Simulation summary

Formula & System & Method & Remark & Net spin on the atom (in its Voronoi cell) [electrons] \\
\hline
ferroelectric orthorhombic hafnium dioxide & (Al_Hf–Ta_Hf) defect complex, charge -1, spin 1/2, about C1 symmetry, nucleus: Hf with 7 O at 2.08 to 2.26 Å, 3.36 Å from the atom with the most spin & DD-PBE0 on HSE06 geometries & the electron may be partly the host's own & 0.007 \\